First-principles data

Au6CSi2 in P-62m by PET-OMat-S (machine-learned potential) → elastic tensor component C11 32.76 GPa, elastic tensor component C12 81.17 GPa, elastic tensor component C13 51.79 GPa, elastic tensor component C33 197.5 GPa, elastic tensor component C44 -6.60 GPa
ZrGeN2 in P4/mmm by MACE-MPA-0 (machine-learned potential) → atomic volume 12.3 Å³ per atom
Ba2ZrTiO6 in P4mm by rigid-ion Morse (force field) (remark: doubtful) → atomic volume 13.8 Å³ per atom
FeSbTe4 in P2/m, +5.4% shear strain between [010] and [001] by rev-vdW-DF2 → average nearest-neighbor distance 2.641 Å, distance from tellurium to the closest atom in its first coordination shell 2.570 Å, maximum first-shell Te–neighbour separation r_max 2.607 Å